Within r²SCAN+rVV10, La- and Ta-codoped o-ZrO₂ (Pca2₁), La at 6.25% and Ta at 6.25% of the cation sublattice (clamped to the polar phase's (001) plane at -2% biaxial strain, in its own lowest orientation, one quasi-random Zr28La2Ta2O64 cell) is found to have an effective coordination number of O of 3.3 and a mean bond length of O of 2.141 Å.

Within r²SCAN+rVV10, P42/nmc-phase Hf₀.₇₅Zr₀.₂₅O₂ whose cation sites are 6.25% Ba and whose O sites are 3.12% vacant, the vacancies compensating the dopant (stress-free, one quasi-random Hf23Zr7Ba2O62 cell) (remark: the tetragonal cell is distorted, and is tetragonal only on average) is found to have an effective coordination number of O of 3.3 and a mean bond length of O of 2.143 Å.